diffusion of the pair of substitutional Co and a vacancy on Ni sites along the Σ5 (310)[001] symmetric tilt grain boundary in CsCl-type NiAl
functional: DFT-PBEsol
remark: not checked against measurements; a lower path may exist
migration energy barrier in the [001] direction: 1.69 eV
migration energy barrier in the [1-30] direction: 3.05 eV
lowest-direction migration energy relative to bulk: -1.43 eV
migration barrier in the easiest direction minus the bulk's, plus the segregation energy: -1.40 eV

rutile SnO2, chromium incorporated on the tin sublattice (Cr_{Sn}), net spin 1 μB at charge +1 and 2 μB at charge 0
functional: DFT (r2SCAN)
remark: the spin is unsure
mass-weighted displacement ΔQ between charge states +1 and 0: 1.13 amu^½ Å
maximum displacement of any atom between the q = +1 and q = 0 geometries: 0.06 Å

Co_Si substitutional defect at the coincidence-site interface of tetragonal-phase WSi2(110) and Ti-terminated TiN(111), substituting on the most open Si site, one solute atom per 0.71 nm², matched at 4:9 surface cells, rotated by 0.2°, TiN strained by 1.2% and 0.4%
functional: DFT (r2SCAN)
remark: not checked against measurements; an idealized interface, with no sites tried inside the TiN; may not be fully relaxed
solute binding energy relative to a substitutional site in bulk WSi2, negative if bound: -0.64 eV

amorphous ternary oxide containing indium and gallium in a mole ratio of 1 to 2, Ga atom (bonded to 4 O at 1.84 to 1.93 Å), defect-free, quenched sample 8
functional: LAK on r2SCAN geometries
remark: such values missed their lab check; a learned potential made the glass
⁷¹Ga quadrupole coupling C_Q (eQV_zz/h): 21.4 MHz

gas-phase dissociative ionization e⁻ + MnCp(CO)2(CNMe) → MnCp(CO)2 + CNMe⁺ + 2 e⁻, CNMe: methyl isocyanide
functional: B2GP-PLYP-D3(BJ)//ωB97X-D3(BJ)
remark: this method's mean absolute error is over its lab check's limit; the double hybrid and the other functionals disagree; a ground state's spin is unsure; spin-contaminated
thermodynamic threshold (T = 0 K): 14.49 eV

baddeleyite (ZrO2), cadmium incorporated on the zirconium sublattice (Cd_{Zr}), charge -1, spin 1/2, about C1 symmetry, nucleus: Zr with 7 O at 2.10 to 2.17 Å, 2.1 Å from the atom with the most spin
functional: r2SCAN on HSE06 geometries
remark: this charge is never the stable one
quadrupole interaction constant eQV_zz/h for zirconium-91: -36.5 MHz
integrated spin magnetization in the atom's Voronoi volume: -0.017 electrons

amorphous 2:1:1 indium-gallium-zinc oxide, Zn atom (neighbours O at 1.88, 2.05, 2.07 and 2.41 Å; H at 1.80 Å; nearest metal In at 2.83 Å; 1.8 Å from the defect) at an O vacancy holding one H (charge -1; as H on metal; the missing O was bonded to 1 Ga and 2 Zn; nearest metals Zn at 1.6 Å, Ga at 1.6 Å, Zn at 2.6 Å, Zn at 2.7 Å and Zn at 3.4 Å)
functional: LAK on r2SCAN geometries
remark: such values missed their lab check; a learned potential made the glass; it may ionize in a larger cell; metals trap two of the electrons, and in HSE06 such forms are almost never as stable as charge +1
electric quadrupole interaction constant C_Q(⁶⁷Zn): 32.6 MHz
quadrupolar asymmetry: 0.44

Ge, substitutional aluminum next to substitutional phosphorus (Al_{Ge}–P_{Ge}), at the measured lattice, charge 0, C3v symmetry, local vibrational mode: the 3rd highest of 3, 2-fold degenerate
functional: hybrid DFT (HSE06)
ω_harm (64-site cell, 1 k-point): 346 1/cm

gas-phase protolysis PtH(CH3)(cod) + H2 → PtH2(cod) + CH4, cod: 1,5-cyclooctadiene
functional: PBE0-D3(BJ)//ωB97X-D3(BJ)
remark: the same calculation in ωB97M-V missed its lab check on transition metals' reaction enthalpies
reaction enthalpy ΔHr (298 K): -58.4 kJ/mol

SiO2(101) (α-cristobalite) with a surface hydroxyl density of 4.9 nm⁻² in the form of single silanols, etch step (*O)SiF3 + HF(g) + NH3(g) → *OH + NH3(g) + SiF4(g) (HF breaking the last Si-O back bond, with NH3 as the proton's relay; once the site has reacted with 2 HF), 1.63 nm² cell
functional: RPBE//r2SCAN+rVV10
remark: not checked against measurements
E_rxn, isolated reactants to isolated products: -0.47 eV
final-state energy before desorption, relative to the separated reactants: -0.41 eV
desorption energy (E_des) of both product molecules: -0.06 eV

EtOH adsorbed on hydroxylated α-Al2O3(0001), with 5.1 terminal OH and 5.1 bridging OH per nm², coverage 0.73 per nm², intact
functional: RPBE-D3//r2SCAN+rVV10
remark: not checked against measurements; a bond of the surface opens
E_ads (negative for stable adsorption): -0.98 eV

TaSi2 in P6222, Ir on Ta's site, rich limits set by the pure elements or spontaneous vacancies, ignoring other compounds
functional: PBEsol on r2SCAN geometries
remark: not checked against measurements
dissolution energy of Ir from bulk Ir (Ta-rich): 1.26 eV
dissolution energy of Ir from bulk Ir (Si-rich): -0.48 eV

(0001) surface of β-Si3N4 terminated by NH2 (6.0 nm⁻²) and NH (6.0 nm⁻²), etch step (*N)TiF3 + HCl(g) → *NH + TiClF3(g) (HCl breaking the last Ti-N back bond; once the site has reacted with 2 HF; Ti in place of the reacting Si atom; the site also has a dative bond to *NH; the site also has a dative bond to *NH2), 1.50 nm² cell
functional: transition-state theory on r2SCAN+rVV10
remark: this method missed its lab check on barriers; a higher saddle may lie on the way; a lower path may exist; the reference surface relaxed to a lower form
common logarithm of the rate in s⁻¹ per empty site for crossing the barrier from the gas at 1 Torr and 250 °C: -26.0
common logarithm of the rate in s⁻¹ per empty site for crossing the barrier from the gas at 1 Torr and 600 °C: -14.4

Si DB (back bonds: 2 Ge, 1 O) near the HfO2/SiO2/Si0.75Ge0.25(001) interface (Si0.75Ge0.25 pseudomorphic to Si), 0.4 Å into the Si0.75Ge0.25 from interface 4, the lower (001) face of Si0.75Ge0.25 against SiO2, total charge 0, reaction: Si-H + HCl → Si-Cl + H2
functional: r2SCAN+rVV10
remark: one path at one site in one model; not checked against measurements
reaction energy referenced to isolated reactants, with the products fully separated: -1.09 eV

ZnInGaO4 in R3m, Pt on Ga's site, ordered model, charge -1, Pt relaxed off the site
functional: DFT (r2SCAN)
Pt displacement from the ideal lattice site: 0.51 Å

beta-Ga2O3 in C2/m, Re on Ga's site, on the Ga site with 6 O neighbours at a mean 2.00 Å, net spin 1 μB at charge +3 and 2 μB at charge +2
functional: DD-r2SCAN
trap level Et − Ev (+2/+3): 1.54 eV
trap depth Ec − Et (+2/+3): 4.01 eV